Simulation summary

r2SCAN meta-GGA run on 4H-silver in P63/mmc, uniaxially strained by -2.4% along [11-20] finished: electronic density of states near the Fermi level (within about 0.2 eV) = 0.265 states/eV per atom, mean Fermi speed = 14.29 10⁵ m/s, uniaxial stress σ (positive in tension) = -2.541 GPa
r2SCAN meta-GGA run on ReCoGe in P63/mmc finished: ρ_calc = 13.74 g/cc, mean nearest-neighbour (NN) spacing = 2.456 Å, a-axis lattice constant = 4.128 Å, lattice constant c = 5.205 Å, average distance from the Re site to its 14 nearest neighbors = 2.699 Å